Within rev-vdW-DF2, the band of the Si-O stretch of O bonded to Hf and Si (mixed with the Hf-O stretch of O bonded to Hf and Si; one mode per cell) at the reacting site before the step O-H* + O-HfCl3* → (O)2HfCl2* + HCl (earlier: HfCl4 binds at O-H and loses Cl as HCl) on (OH + H)/Si(100)-(2×1) with one pair on every dimer and all pairs oriented alike along the row (1.2 nm² cell) is found to have a mean length of the bonds involved in the stretch of 1.668 Å. a Ge dangling bond (backed by three O) with added OH near the interface of GeO2 on Ge(001) (3.6 Å into the amorphous GeO2 from interface 2) was studied in r2SCAN meta-GGA (remark: one site in one model; shallow levels aren't counted; a lower structure may be missing), where its most stable charge state over the full Ge bandgap equals 0.00 e. An S atom (in FS; bonded to F, and to 2 Ti of the surface) of reacted SF4 (split into FS (on Ti) and 3 × F (on Ti)) on bare TiN(100) (coverage 0.86 per nm²) was studied in PBEsol ΔSCF on r2SCAN+rVV10 geometries (remark: its lab check passed, but had no case like this; other products may be lower), where its S 2p3/2 binding energy (referenced to the Fermi level, calibrated to one measured line) equals 162.73 eV. The metal atom (of those within 4 Å) whose 1s level changes most at interstitial H (charge +1) in amorphous indium gallium zinc oxide with an atomic ratio of In:Ga:Zn = 5:1:6 was studied in LAK ΔSCF on r2SCAN geometries (remark: not checked against measurements; a learned potential made the glass; without the cell's charged background, about 0.2 eV higher per unit of positive charge; some sites aren't minima in HSE06; some sites include a lasting rearrangement of the glass), where its average Zn 2p chemical shift at 17 zinc sites from the mean zinc binding energy in the defect-free film equals 0.14 eV, its Zn 2p binding energy minus its mean value in the defect-free film (minimum over 17 Zn sites) equals -0.58 eV and its E_b(Zn 2p, highest of 17 Zn sites) − E_b(Zn 2p, defect-free film mean) equals 0.61 eV. Within optB88-vdW on rev-vdW-DF2 geometries, an ordered monolayer of the alcohol C10H5F17O (R-OH → RO* + H*, R = 1H,1H,2H,2H-perfluorodecyl, H* on a surface anion) on uncoated AlN(10-10) substrate (2.59 molecules per nm², 2 per cell) (remark: this kind of calculation missed its lab check; such changes were mostly too negative) is found to have a change in work function after coating, taken as the vacuum-level step with band bending neglected of -0.66 eV. a single adatom of Co on Mo(110) with one quarter of its top-layer sites taken by Ag was studied in r2SCAN+rVV10 (remark: functionals disagree on its spin; the added element's arrangement is assumed), where its nearest-neighbor Mo distance at the lowest-energy site equals 2.40 Å, its height above the topmost atom of the clean surface at the most stable adsorption site equals 1.28 Å, its atoms-in-molecules (AIM) charge at the lowest-energy site equals -0.23 e and its Hirshfeld spin moment (absolute value) of the adsorbed atom at its global-minimum adsorption site equals 1.91 μ_B. the elementary step Rh(CO)2* → Rh(CO)* + CO* over the Al/Rh termination of RhAl(110) after deposition of 11.9 Al atoms per nm² (1.01 nm² cell) was studied in optB88-vdW//rev-vdW-DF2 (remark: the same calculation in rev-vdW-DF2 missed its lab check on clean surfaces' barriers; the barrier may be too high, as the path starts above the reactants' lowest state), where its energy barrier for the surface reaction from the adsorbed initial state equals 0.72 eV and its difference in gas-referenced transition-state energy between the covered and clean surfaces (covered − clean) equals -0.24 eV. Within RPBE//r2SCAN+rVV10, the reaction 1/2 I2(g) → I(surface) on I/ZrN(100) with 9.5 I atoms nm⁻² adsorbed on the originally clean surface (0.84 nm² cell) (remark: not checked against measurements) is found to have a mean ΔE_rxn from zero up to this coverage of -0.66 eV and an average reaction energy from 7.2 per nm² to this coverage of 1.01 eV. Within r2SCAN meta-GGA, an In atom (with a share of the trapped electrons; neighbours O at 2.13, 2.29 and 2.35 Å; nearest metal Zn at 2.95 Å; 1.5 Å from the defect) at an O vacancy (charge 0; the missing O was bonded to 2 In and 2 Zn; nearest metals In at 1.5 Å, Zn at 2.0 Å, In at 2.5 Å, Zn at 2.5 Å and Zn at 3.3 Å) in amorphous In-Zn-O with In:Zn = 1:5 (remark: such values missed their lab check, which had only other elements; a learned potential made the glass; includes a lasting rearrangement of the glass) is found to have a QCC C_Q for In-115 of -345 MHz and an asymmetry parameter η of the electric field gradient tensor of 0.41. Within r2SCAN meta-GGA, O-site N near the a-HfO2/a-InGaZn4O7 interface (1.9 Å into the amorphous InGaZn4O7 from interface 2, at a site bonded to 1 Ga + 1 In + 2 Zn) (remark: one site in one model; includes a wider rearrangement of the stack; not converged with the cell's size; the same calculation in HSE06 missed its lab check) is found to have an effective Hubbard correlation energy U of the defect at charge +2 of -1.64 eV, an effective Hubbard correlation energy U of the defect at charge +1 of -0.63 eV and an effective Hubbard correlation energy U of the defect at charge 0 of 0.75 eV. substitutional Si on the Ga site near the interface of SiO2 on the polar faces of GaN (3.3 Å into the GaN from interface 1, the Ga face, (0001), of GaN against SiO2, at a site bonded to 4 N) was studied in r2SCAN meta-GGA (remark: one site in one model; one charge is only metastable; the same calculation in HSE06 missed its lab check), where its defect transition level (0/-1) above E_V of GaN equals 2.98 eV. Within BEEF-vdW + harmonic transition-state theory on rescaled rev-vdW-DF2 geometries and vibrations, diffusion of subsurface O toward the Ru(10-10) surface (the most weakly bound atom of an adsorbed layer of 14.4 O atoms/nm² (10 per cell), with the others left on the surface, from its most stable site 2.15 to 4.3 Å deep to that up to 2.15 Å deep) (remark: not checked against measurements) is found to have a decadic logarithm of the 200 °C rate coefficient in s⁻¹ of 0.3, a decadic logarithm of the 300 °C rate coefficient in s⁻¹ of 2.5 and a decadic logarithm of the 400 °C rate coefficient in s⁻¹ of 4.1. Within B2GP-PLYP-D3(BJ)//ωB97X-D3(BJ), the gas-phase dissociative ionization e⁻ + SbH2(OtBu) → SbH(OtBu) + H⁺ + 2 e⁻ (remark: not checked against measurements) is found to have a thermochemical threshold E_th(0 K) of 16.19 eV. the TS for inward diffusion of P at Pd(111) (1.7 P atoms/nm², between its most stable site on the surface and that up to 2.15 Å deep) was studied in rev-vdW-DF2, where its vibrational wavenumber of P in the frozen host (lower of two modes normal to the path) equals 239 1/cm and its upper transverse-mode frequency of phosphorus in the rigid-lattice approximation equals 464 1/cm. An O atom (bonded to 2 Ga and 1 Zn at 1.82 to 1.95 Å) (the higher in coupling of 2 such) in amorphous Ga-Zn oxide (Ga:Zn = 1:1) (defect-free, quenched sample 6) was studied in r2SCAN meta-GGA (remark: such values missed their lab check; a learned potential made the glass), where its NQCC C_Q for ¹⁷O equals 6.36 MHz and its asymmetry parameter η of the electric field gradient tensor equals 0.14. An interstitial He atom in iridium monosilicide (IrSi) (Pnma) (most stable site, He next to 4 Si and 5 Ir) was studied in r2SCAN meta-GGA, where its minimum He-Si distance equals 2.07 Å, its minimum He-Ir distance equals 2.47 Å and its separation of the helium atom from the closest ideal He-neighboring silicon lattice site equals 1.93 Å. An interstitial Fe atom in tetragonal zirconia (with the pure elements as reservoirs) was studied in HSE06 hybrid DFT (remark: a lower state may be missing; a hybrid suits this metal reservoir poorly; not checked against measurements), where its defect formation energy of the -2 charge state for E_F at the valence band edge equals 14.97 eV. An O atom (bonded to 3 Ga; 3.10 Å from the defect) at interstitial H (charge +1; as a hydroxyl; nearest metals Ga at 2.5 Å, Ga at 2.6 Å, Ga at 3.1 Å, Ga at 3.4 Å and Ga at 3.5 Å) in amorphous Ga-Zn-O with Ga:Zn = 5:1 was studied in HSE06 on r2SCAN geometries (remark: such values missed their lab check; a learned potential made the glass), where its NQCC C_Q for ¹⁷O equals 6.72 MHz. Within HSE06 hybrid DFT, a pair made of a Si-on-C antisite defect and Mg incorporated on the Si sublattice in 4H-silicon carbide (4H polytype, charge +3, spin 1/2, on the quasi-cubic site of C and the quasi-cubic site of Si, about Cs symmetry, nucleus: C with 4 Si at 1.91 to 1.93 Å and 1 Mg at 2.52 Å, 1.91 Å from the atom with the most spin, mean of 2 alike) is found to have a principal ¹³C hyperfine coupling constant of smallest magnitude of 14.4 MHz, an intermediate-magnitude principal value of the ¹³C hyperfine tensor of 14.7 MHz, a principal ¹³C hyperfine coupling constant of largest magnitude of 24.9 MHz and a core-polarization contribution to the ¹³C isotropic hyperfine coupling constant of -2.95 MHz. A Mg vacancy in magnesium oxide (MgO) (Fm-3m) (net spin 2 μB at charge 0 and 1 μB at charge -1) was studied in r2SCAN + one-dimensional multiphonon theory with HSE06 coupling (remark: less sure for a partly filled level; from an extrapolated curve; near or past the s-wave limit, so it only shows fast capture; such values missed their lab check badly, and real capture can be far faster), where its direct nonradiative multiphonon hole capture cross section at room temperature, initial charge state -1 equals 3.1e-14 cm². Bi incorporated on the Y sublattice in C-type yttrium oxide (charge -3, spin 1/2, on the Y site with 6 O at a mean 2.28 Å, about C1 symmetry, nucleus: O with 3 Y at 2.10 to 2.27 Å, 3.2 Å from the atom with the most spin) was studied in r2SCAN on HSE06 geometries (remark: this charge is never the stable one), where its ¹⁷O C_Q equals -1.33 MHz and its Voronoi atomic spin population ρ equals 0.040 electrons. An Al atom (bonded to 3 C, and to N of the surface) of intact adsorbed AlEt3 on bare GaN(10-10) (coverage 1.01 per nm²) was studied in HSE06 ΔSCF on r2SCAN+rVV10 geometries (remark: its lab check passed, but had no case like this; its calibration, in a metal, may not carry over; at best metastable, as a reacted form is lower), where its binding energy E_b of the aluminum 2p3/2 level with respect to the vacuum level of the surface without adsorbates (calibrated to one measured line) equals 77.92 eV. diffusion of the interstitial N along the (131) twin boundary in C54 TiSi2 (with a the shortest axis and c the longest) was studied in r2SCAN meta-GGA (remark: not checked against measurements), where its migration activation energy E_a,m parallel to [10-1] equals 1.73 eV, its E_m in the plane, perpendicular to [10-1] equals 2.03 eV, its minimum migration barrier over directions, relative to the bulk value equals 0.80 eV and its migration barrier in the easiest direction minus the bulk's, plus the segregation energy equals -0.21 eV. substitutional Y replacing Hf at the monoclinic HfO2 (011) twin boundary (most stable site, charge -1, one solute atom per 1.13 nm²) was studied in r2SCAN meta-GGA (remark: no finite-size charge correction; the two grains differ in potential), where its smallest Y-O spacing around the Y solute equals 2.13 Å, its Bader charge of the Y solute equals 2.26 e and its yttrium solute atomic volume from Voronoi analysis equals 11.2 Å³.